Simulation summary

crystal; symmetry; functional; remark; top zone-centre optical mode [1/cm]
In6Se5S; Cm; PET-OMat-S+D3(BJ) (machine-learned potential); without LO-TO splitting; 263